According to rVV10, Ti<sub>3</sub>TeSe<sub>5</sub> (P31m) has an average volume per atom of 23.5 Å^3/atom.
According to PBEsol, BaCu<sub>2</sub>HfTe<sub>4</sub> (I222) has an average volume per atom of 31.0 Å^3/atom.
At the HSE06 level, Zr<sub>4</sub>Al (I4/m) shows an average volume per atom of 21.7 Å^3/atom.
According to SCAN+rVV10, YTa<sub>2</sub>Si<sub>2</sub>C (P4/mmm) has an average volume per atom of 16.5 Å^3/atom.